r2SCAN molecular dynamics gives the recoil ejection of Ta from the surface of bare cubic TaN(100) (kick along the outward normal to the Ta atom, which has 5 Ta-N bonds to the surface and lies 0.35 Å below the highest atom, 0.77 nm² cell at 0 K, one trajectory after a recoil of 9.477 eV) a force on Ta at 204.48 fs (positive back toward the surface) of 0.63 eV/Å and a force on Ta at 269.04 fs (positive back toward the surface) of 0.31 eV/Å. ωB97M-V/C-PCM//B3LYP-D4 gives the aqueous oxidation of the Ge-Si bond of GeH(SiH3)2-SiH3 (a cluster model of SiGe) by H2O2 with HF (3 further explicit waters, etchant at 1 mol/L, its parts already together, multistep oxidation) (remark: this method missed its lab check) a Gibbs free energy of the reactant complex relative to the separated reactants at 25 °C of 35.0 kJ mol⁻¹, a Gibbs energy of the uncleaved intermediate referenced to infinitely separated reactants at 25 °C of 120.3 kJ mol⁻¹, a Gibbs energy of the second transition state relative to the separated reactants (Ge-O forms, Ge-Si breaks, O-O breaks and 2 H transfers, 25 °C) of 135.8 kJ/mol and a G_rel of the product complex (25 °C, reference: infinitely separated reactants) of -390.6 kJ mol⁻¹. HSE06 on r2SCAN geometries predicts that a Ga atom (bonded to 4 O; 3.21 Å from the defect) at an O vacancy holding one H (charge +1; as H on metal; the missing O was bonded to 1 In, 1 Ga and 1 Zn; nearest metals Ga at 1.7 Å, In at 2.3 Å, Zn at 2.4 Å, In at 3.3 Å and Zn at 3.3 Å) in amorphous In-Ga-Zn oxide (In:Ga:Zn = 2:1:2) (remark: such values missed their lab check; a learned potential made the glass) has a C_Q (e²qQ/h) of ⁷¹Ga of -15.4 MHz. RPBE//rev-vdW-DF2 gives atomic H adsorbed on Al-terminated Al3Ta(110) precovered with 5.7 I per nm² (1.4 nm² cell) (remark: the same calculation in rev-vdW-DF2 missed its lab check on clean surfaces) a formation energy relative to H2(g) of -0.31 eV and an adsorption energy penalty vs. the clean surface (positive = weaker binding) of -0.46 eV. CCSD(T)//ωB97X-D3(BJ) predicts that the CO⁺ + Pd(CO)2 + 2e⁻ fragmentation channel of gas-phase Pd(CO)3 under electron impact (remark: not checked against measurements) has a thermochemical threshold E_th(0 K) of 14.66 eV. LAK on r2SCAN geometries predicts that a Ga atom (bonded to 4 O; 3.99 Å from the defect) at an O vacancy (charge 0; the missing O was bonded to 1 In, 1 Ga and 2 Zn; nearest metals Zn at 1.6 Å, Zn at 1.6 Å, In at 2.0 Å, Ga at 2.3 Å and Zn at 3.3 Å) in amorphous multicomponent oxide with In, Ga and Zn cations in a mole ratio of 2:1:3 (remark: such values missed their lab check; a learned potential made the glass) has a C_Q (e²qQ/h) of ⁷¹Ga of 13.1 MHz. r²SCAN gives an O vacancy near the SiO2/Si(001) interface (model 3) (2.0 Å into the amorphous SiO2 from interface 1, total charge 0, reaction: Si-Si + NH3 → Si-NH2 + H-Si) (remark: one path at one site in one model; an end point may not be fully relaxed; may include a change elsewhere in the stack; more than one step, with one saddle converged; the path dips below its end; only H's modes are counted, with one too many at the saddle; not checked against measurements) a ΔE_ZPE‡ (forward, H) of -0.050 eV, a ΔZPE of the forward barrier for D of -0.035 eV, a zero-point energy correction to the reverse barrier for hydrogen of 0.049 eV, a change in reverse barrier height due to zero-point energy, D case of 0.035 eV, a zero-point vibrational energy (ZPVE) correction to the energy of reaction, with H of -0.099 eV and a reaction-energy shift from zero-point motion for ²H of -0.070 eV. r2SCAN ΔSCF on HSE06 geometries gives a Si atom (bonded to 3 N at 1.70 to 1.71 Å and 1 Sb at 2.62 Å; bonded to the added Sb; 4.7 Å into the amorphous Si3N4 from the other interface) at a Si dangling bond (backed by three N) with Sb in place of the Si (charge -2; 6.5 Å into the amorphous Si3N4 from the interface) in a stack of SiO2 on Si3N4 (remark: atoms' shifts narrowly missed their lab check; one small model of the interface; the defect has rebonded away from its first site; the frozen core made Si's shifts 12% too large in test molecules) a Si 2p core-electron binding energy shift (ΔCEBE), zeroed at the interior average of the amorphous Si3N4 film without the defect of -2.45 eV. r²SCAN predicts that a Ga atom (bonded to 4 O; 2.76 Å from the defect) at an O vacancy (charge 0; the missing O was bonded to 2 Ga and 1 Zn; nearest metals Zn at 1.3 Å, Ga at 1.6 Å, Ga at 2.8 Å, Ga at 3.2 Å and Ga at 3.5 Å) in Ga-Zn-O in the amorphous phase (Ga:Zn at. ratio 2:1) (remark: not checked against measurements; a learned potential made the glass; includes a lasting rearrangement of the glass; with the core hole its sign may differ) has a ΔE_B(Ga 1s, initial state) with respect to the pristine-film Ga average of 0.23 eV and a change in the atom's initial-state Ga 1s binding energy on introducing the defect of -0.09 eV. r2SCAN+rVV10//rev-vdW-DF2 predicts that Mo(CH3C(O)CHC(CH2)O)(acac)* → Mo(acac)* + CH3C(O)CHC(CH2)O* on the Mo(111) surface (acac: acetylacetonate) (remark: the same calculation in rev-vdW-DF2 missed its lab check; close to its periodic image, so may depend on the cell's size; the barrier may be far too high, as the path may not begin at the reactant's lowest pose) has an activation barrier relative to the adsorbed reactant of 0.69 eV. HSE06 + one-dimensional multiphonon theory gives a vacancy of N in BN in F-43m (net spin 1 μB at charge 0 and 0 μB at charge -1) (remark: other routes probably dominate; such values missed their lab check badly, and real capture can be far faster) a direct MPE hole capture cross section at 150 K (initial charge -1) of 5e-23 cm², a direct MPE hole capture cross section at 450 K (initial charge -1) of 1.4e-22 cm², a C_p (300 K, direct multiphonon capture, defect charge q = -1 before capture) of 6.3e-16 cm³/s and a local Arrhenius activation energy of the cross-section for capturing a hole at charge -1, near 300 K of 0.03 eV. G0W0@ωB97X-D3(BJ)//ωB97X-D3(BJ) gives gaseous RhCp(SMe2) (name: (cyclopentadienyl)(dimethyl sulfide)rhodium) (remark: not checked against measurements; a ground state's spin is unsure) a binding energy of occupied level 1 counted down from the HOMO, degenerate levels counted once of 6.1 eV, a binding energy of occupied level 2 counted down from the HOMO, degenerate levels counted once of 6.3 eV, a binding energy of occupied level 3 counted down from the HOMO, degenerate levels counted once of 6.9 eV, a binding energy of occupied level 4 counted down from the HOMO, degenerate levels counted once of 7.5 eV, a binding energy of occupied level 5 counted down from the HOMO, degenerate levels counted once of 7.7 eV and a binding energy of occupied level 6 counted down from the HOMO, degenerate levels counted once of 7.8 eV. HISS predicts that a V_O + H + F complex near the a-HfO2/a-SiO2 interface (1.2 Å into the amorphous HfO2 from interface 1) (remark: one site in one model; not checked against measurements) has an E_bind (free H and F atom reference, >0 = bound), q = +1 in both initial and final states of 7.50 eV, an E_bind (free H and F atom reference, >0 = bound), q = 0 in both initial and final states of 9.26 eV and a binding energy relative to a free H atom and a free F atom (positive if bound), Fermi level at the CBM of amorphous HfO2 of 9.26 eV. r2SCAN+rVV10 gives the reaction Sn(Me2amd)2* + 2 F* → Sn vacancy + SnF2(Me2amd)2(g) (Me2amd = N,N'-dimethylacetamidinate) at a top Sn atom (originally bonded to 5 O and 1 F) on fluorinated rutile SnO2(110) slab with 9.3 surface F per nm² (1.29 nm² cell) (remark: not checked against measurements; a state may be metastable; sensitive to the slab's thickness) an E_des(etch product) of 4.79 eV. r2SCAN ΔSCF on r2SCAN+rVV10 geometries gives an O atom (bonded to H and C, and to Zn of the surface; donating an H bond to O) of intact adsorbed HCOOH on hydroxylated wurtzite ZnO(0001), with 5.6 bridging OH per nm² (coverage 0.92 per nm²) (remark: the slab has an unscreened polarization field; at best metastable, as a reacted form is lower; a bond of the surface opens) a core-hole screening contribution to the O 1s BE shift relative to the substrate signal of 1.28 eV. r2SCAN+rVV10//rev-vdW-DF2 gives solid La(C13H28N3)(C5H5)2 (C13H28N3 has SMILES CC(C)N=C([N-]C(C)C)N(C(C)C)C(C)C) (molecular crystal, space group P21/c, 4 formula units per primitive cell, hypothetical packing copied from the Y analogue) (remark: the same calculation in rev-vdW-DF2 missed its lab check on differences between like compounds) a vibrationless sublimation energy Δ_subE at 0 K of 147.9 kJ mol⁻¹ and an approximate solid-to-gas enthalpy change at 298 K (static energy change − 2RT) of 143.0 kJ mol⁻¹.